According to optB88-vdW//rev-vdW-DF2, the reaction CHCHCHCHC* → CHCHC* + C2H2* on Mo(321) (remark: the same calculation in rev-vdW-DF2 missed its lab check) has an activation barrier from the adsorbed reactant of 0.78 eV. At the HSE06 on r2SCAN geometries level, Ca replacing Al at the I1 fault, (0001) plane, in AlN in P6₃mc (q = -1) (remark: not checked against measurements) shows a segregation energy (on the site nearest the fault plane, negative if bound, from the side of the polar fault on which the guest's energy is lower) of 0.136 eV and a segregation energy (on the lowest site near the fault, negative if bound, from the side of the polar fault on which the guest's energy is lower) of 0.006 eV. According to HSE06-D3(BJ)//r2SCAN+rVV10, the reaction O-H* + Hf(OtBu)4 → O-Hf(OtBu)3* + tBuOH (Hf(OtBu)4 = tetrakis(tert-butoxo)hafnium) at a full inhibitor layer of acetic acid (bound by AcOH + OH* → C2H3O2* + H2O; 6.7 per nm²), less one molecule per cell, on amorphous HfO₂ surface bearing 6.7 OH groups per nm² (lateral cell area: 1.19 nm²) (remark: not checked against measurements; a surface atom is drawn up, over an unknown barrier; one patch of a glass that a learned potential made) has a reaction energy (from the separated reactants to the adsorbed products) of -0.23 eV and a reaction energy (from the separated reactants to the separated products) of -0.01 eV. According to ωB97M-V/SMD//B3LYP-D4, the second transition state for Si–O bond cleavage in Si(OSiH₃)₂(OH)-OSiH₃ (SiO₂ cluster model) by HF in aqueous solution (3 further explicit waters, etchant at 1 mol/L, associative path; at this point: H transfer) has a Si-O Wiberg bond order (bond to the leaving group) of 0.43, an intrinsic atomic orbital charge on the central Si of 1.91 e and an intrinsic atomic orbital charge on the leaving O of -0.92 e. According to DFT-HSE06, Li on Ga's site next to interstitial H in wurtzite GaN in P63mc (net spin 1 μB at charge 0 and 0 μB at charge -1) has a transition level above valence band (0/-1) of 0.55 eV and a transition level below conduction band (0/-1) of 2.66 eV. At the DFT-r2SCAN level, the Σ5 (310)[001] symmetric tilt CSL boundary in L1₂ Al₃Sc with Sc substituted by Si (replacing scandium 3.1 Å from the grain-boundary plane, one solute atom for every 1.06 nm²) (remark: not checked against measurements) shows a segregation energy from a substitutional site in bulk Al3Sc (negative if bound) of -0.70 eV. According to DFT-HSE06, a dangling bond on a Si atom back-bonded to three Si atoms, with Cl added, near the interface between Al₂O₃ and Si(001) (in the silicon, 0.9 Å away from interface 1 with Al₂O₃, top (001) face) (remark: one site in one model; the site was built around H, so may be tight; a lower structure may be missing; the passivant also bonds to other atoms; not checked against measurements) has a binding energy (positive if bound) relative to a free Cl atom (charge 0 before and after) of 2.53 eV, a binding energy (positive if bound) relative to a free Cl atom (Fermi level at the VBM of Si) of 2.48 eV, a binding energy (positive if bound) relative to a free Cl atom (Fermi level at mid-gap of Si) of 2.53 eV and a binding energy (positive if bound) relative to a free Cl atom (Fermi level at the CBM of Si) of 1.99 eV. According to scalar-relativistic r2SCAN, the B–La pair (neutral atoms, isolated) (lowest state found, impact parameter b = 0, vs. Ecm) (remark: not checked against measurements) has a distance of closest approach (at 300 eV) of 0.627 Å, a distance of closest approach (at 1000 eV) of 0.414 Å and a distance of closest approach (at 3000 eV) of 0.2611 Å. At the RPBE//rev-vdW-DF2 level, atomic Cl adsorbed on Si-terminated C49-TiSi2(021) (axes a < c < b) (remark: the same calculation in rev-vdW-DF2 missed its lab check) shows an adsorption energy (negative if bound) of -3.24 eV and a formation energy (against HCl(g) and H2(g)) of -1.04 eV. At the CCSD(T)//ωB97X-D3(BJ) level, the gas-phase ion-pair formation e⁻ + PF2Br → PFBr⁺ + F⁻ + e⁻ (remark: not checked against measurements) shows a thermochemical threshold energy at 0 K of 10.48 eV. At the rev-vdW-DF2 level, Al(acac)(CH₃) on the Pt(111) surface (acac: acetylacetonate) shows a net Bader charge on the adsorbate of 1.26 e, a work function change on adsorption (one adsorbate per 1.29 nm²) of -1.37 eV and a highest harmonic wavenumber of the adsorbate of 3122 cm-1. At the r2SCAN with spin–orbit coupling level, Ni₃Sn in Pmmn (relaxed using the r2SCAN functional, a the shortest axis and b the longest) shows a mean Fermi velocity of 4.21 ×10⁵ m/s. According to rev-vdW-DF2//r2SCAN+rVV10, the reaction O-[C2H6ClSi]* + MoO2Cl2 → O-MoOCl2(O[C2H6ClSi])* at a full inhibitor layer of dichlorodimethylsilane (bound by SiMe2Cl2 + H* → SiC2H6Cl* + HCl; 2.8 per nm²) on amorphous SiO2 with 4.1 OH per nm² (1.45 nm² cell) (remark: not checked against measurements; one patch of a glass that a learned potential made; the slab has a lower form) has a transition-state energy (relative to the separated reactants) of 1.28 eV, an activation barrier (from the adsorbed state) of 1.65 eV and a reaction energy (from the separated reactants to the adsorbed products) of -0.23 eV. At the DFT-r2SCAN level, an O atom (bonded to 4 In; 3.01 Å from the defect) at an O vacancy holding two H (charge +2; as one H on metal and a hydroxyl; the missing O was bonded to 4 In; nearest metals In at 2.1 Å, In at 2.5 Å, In at 2.8 Å, In at 2.9 Å and In at 3.5 Å) in amorphous In₂O₃ (remark: not checked against measurements; a learned potential made the glass; without the cell's charged background, about 0.2 eV higher per unit of positive charge; with the core hole its sign may differ) shows an initial-state O 1s binding-energy shift (relative to its element's mean in the defect-free film) of 1.09 eV and an initial-state O 1s binding-energy shift (relative to the same atom without the defect) of -0.03 eV. At the DFT-r2SCAN level, substitutional F at the O site in a-InGaZnO with In:Ga:Zn = 1:3:2 (O site originally coordinated by three Ga at 1.87, 1.87 and 1.88 Å, Fermi level at the CBM, relative to ½F₂ and ½O₂) (remark: a learned potential made the glass; not checked against measurements; one site in one model) shows a formation energy (charge +1) of 0.23 eV. At the DFT (LDA) level, B-substituted AlN in the layered hexagonal phase, kept flat, with B at 4.17% cation-site occupancy (Al₄₆B₂N₄₈ SQS supercell, one configuration, coherent with wurtzite (0001) at -2% biaxial strain) (remark: not checked against measurements) shows an energy relative to the wurtzite film of 560.1 meV per formula unit. According to RPBE, a 5-atom copper nucleus on the clean ZrN(100) surface (unreacted adsorbed state) (remark: the same calculation in r2SCAN+rVV10 missed its lab check; the flat form isn't level) has an energy of the heaped or upright form less the flat-lying form of 0.01 eV. According to CCSD(T)//ωB97X-D3(BJ), the gas-phase dissociation HfCpMe2 → HfMe2 + Cp (remark: not checked against measurements; the spin-orbit correction may lower a closed shell slightly too much) has a bond dissociation energy at 0 K of 4.38 eV. According to DFT-r2SCAN, a free-standing 0.45 nm thick (110) film of TiN in Fm-3m (3 atomic layers, 300 K, current along [1-10]) (remark: not checked against measurements) has a ballistic conductance per width of 5.42 G₀/nm, a ballistic conductance per cross-sectional area of 0.934 ×10¹⁵ S/m², a ratio to the bulk's ballistic conductance per area of 0.744 and a ratio to the bulk's conductivity (at the same constant relaxation time) of 0.469. At the DFT-r2SCAN level, polar orthorhombic (Pca21) Hf₀.₅Zr₀.₅O₂ with Ca on 3.12% of the cation sites and compensating vacancies on 1.56% of the O sites (biaxially strained (-1%) (001) film, one Zr₁₆Hf₁₅CaO₆₃ special quasi-random supercell, monodomain state, direction 1 the long axis and direction 3 the polar axis, with P measured from fluorite) (remark: not checked against measurements) shows a piezoelectric constant e33 of -0.90 C/m², a piezoelectric constant e31 of -1.03 C/m², a piezoelectric constant e32 of -1.57 C/m², a piezoelectric constant e15 of -0.12 C/m² and a piezoelectric constant e24 of 0.71 C/m². According to RPBE//rev-vdW-DF2, the (201) RhSi surface in Pnma (outer planes as cut: RhSi/RhSi/Rh/Si at depths of 0.0/1.0/1.3/1.6 Å, axes: 5.6 × 3.1 × 6.4 Å) (remark: not checked against measurements) has a work function of 4.55 eV. At the HSE06 on r2SCAN geometries level, an O atom (bonded to 2 In and 2 Zn; 3.11 Å from the defect) at an O vacancy (charge 0; the missing O was bonded to 3 In and 1 Zn; nearest metals In at 1.7 Å, In at 2.1 Å, Zn at 2.4 Å, In at 2.7 Å and Zn at 3.1 Å) in a-In–Ga–Zn–O with cation ratio In:Ga:Zn = 4:2:3 (remark: such values missed their lab check; a learned potential made the glass; it may ionize in a larger cell) shows a quadrupole coupling C_Q of ¹⁷O of 2.49 MHz. According to r2SCAN+rVV10, an inhibitor layer of butanal (bound by butanal → C4H8O*) on amorphous MoO3 with 4.1 OH per nm² (a model of molybdenum's native oxide) (1.46 nm² cell) (remark: this method missed its lab check on layers' densities and losses; one patch of a glass that a learned potential made; some protons have moved; this layer may not form) has a reaction energy per added molecule (from 0 to 0.7 per nm²) of -0.75 eV, a reaction energy per added molecule (from 0.7 to 1.4 per nm²) of -0.98 eV, a reaction energy per added molecule (from 1.4 to 2 per nm²) of -0.99 eV, a reaction energy per added molecule (from 2 to 2.7 per nm²) of -0.36 eV, a reaction energy per added molecule (from 2.7 to 3.4 per nm²) of -0.51 eV and a reaction energy per added molecule (from 3.4 to 4.1 per nm²) of -0.42 eV. At the LAK + Landauer transport level, the P-decorated (112̄1)[11̄00] symmetric tilt grain boundary in hcp Ru (on Ru sites, solute coverage 4.77 atoms/nm²) (remark: the same calculation in r2SCAN missed its lab check on pure metals' clean boundaries; the solute changed the boundary's structure; may not be converged) shows a specific resistance added to the clean boundary's of 0.413 fΩ m², a specific resistance of 0.811 fΩ m², a mean electron reflection probability of 56.0 % and a Landauer conductance per area of 0.6914 ×10¹⁵ S/m². According to r2SCAN + Landauer transport, the FCC Cu (111)/B20 PtAl (001) heterostructure (written bottom/top, 17:4 surface unit cells matched, mismatch strain up to 1.9%, each crystal twisted by 6° from the previous one (close-packed rows)) (remark: this method missed its lab check on sharp joins of pure metals; an idealized interface) has a specific resistance of 6.68 fΩ m², a mean electron reflection probability (incident from the lower Cu) of 90.6 %, a mean electron reflection probability (incident from the upper PtAl) of 49.5 % and a Landauer conductance per area of 0.1048 ×10¹⁵ S/m². At the DFT-HSE06 level, an O vacancy with added S near the interface of amorphous Al2O3 on amorphous In3GaZn2O8 (0.4 Å into the amorphous In3GaZn2O8 from interface 1) (remark: one site in one model; the passivant doesn't stay bonded at the defect) shows a net spin moment (charge state +4) of 0.00 μB, a length of the S atom's shortest bond, to O (charge state +4) of 1.584 Å and an intrinsic atomic orbital (IAO) charge of the S atom (charge state +4) of 0.83 e. At the LAK + Boltzmann transport with a constant mean free path level, AsTiZr in I4/mmm (after r2SCAN structural relaxation) (remark: the same calculation in r2SCAN missed its lab check; so anisotropic that a polycrystal's value can lie far from the mean) shows an apparent carrier density from the size of the mean Hall coefficient at 295 K of 0.709 ×10²² cm⁻³ and a Hall mobility at 295 K per nm of mean free path of 4.95 cm²/(V s). According to DFT-r2SCAN, a Zn atom (bonded to 4 O; 2.47 Å from the defect) at an O vacancy holding two H (charge +2; as one H on metal and a hydroxyl; the missing O was bonded to 1 In, 1 Ga and 2 Zn; nearest metals Ga at 1.8 Å, In at 2.1 Å, Zn at 2.4 Å, Zn at 2.5 Å and In at 3.5 Å) in amorphous InGaZnO₄ generated with a cooling rate of 270 K/ps (remark: not checked against measurements; a learned potential made the glass; without the cell's charged background, about 0.2 eV higher per unit of positive charge; with the core hole its sign may differ) has an initial-state Zn 1s binding-energy shift (relative to its element's mean in the defect-free film) of 0.53 eV and an initial-state Zn 1s binding-energy shift (relative to the same atom without the defect) of 0.11 eV. According to DFT-r2SCAN, substitutional Se in diamond cubic Si in Fd3̄m (q = +2) has a distance from Se to Si (the 4 nearest Si) of 2.51 Å and a stretching force constant between Se and Si (the 4 nearest Si) of 2.5 eV/Å². At the r2SCAN-D4/SMD//B3LYP-D4 level, Ge-H bond cleavage in GeH(SiH₃)₂-H (a cluster model of SiGe) by F⁻ in aqueous solution (explicit solvation by 3 further H2O, 1 mol dm⁻³ etchant, direct mechanism involving no adduct, as an alternative to the lowest route found) (remark: this method missed its lab check; ωB97M-V's barriers for Ge and SiGe are far above those from measured etch rates) shows a Gibbs energy barrier at 25 °C (largest rise from the reactants or any minimum reached first) of 176.1 kJ/mol. According to DFT-r2SCAN, lutetium- and tantalum-codoped Hf₀.₅Zr₀.₅O₂, space group Pbcn (No. 60), cation-site fractions 3.12% Lu and 3.12% Ta (stress-free, Hf₁₅Zr₁₅LuTaO₆₄ SQS supercell, one configuration) (remark: not checked against measurements) has a shortest edge of the pseudocubic cell of 4.946 Å, a middle edge of the pseudocubic cell of 5.230 Å and a longest edge of the pseudocubic cell of 5.736 Å. At the DFT-r2SCAN level, a Zn atom (bonded to 4 O; 3.37 Å from the defect) at interstitial H (charge -1; as H on metal; nearest metals Zn at 1.8 Å, In at 1.9 Å, Zn at 2.4 Å, In at 3.3 Å and Zn at 3.4 Å) in amorphous In-Ga-Zn oxide (In:Ga:Zn = 2:1:2) (remark: not checked against measurements; a learned potential made the glass; usually not the lowest form at this charge; without the cell's charged background, about 0.2 eV higher per unit of positive charge; with the core hole its sign may differ) shows an initial-state Zn 1s binding-energy shift (relative to its element's mean in the defect-free film) of 0.11 eV and an initial-state Zn 1s binding-energy shift (relative to the same atom without the defect) of 0.02 eV.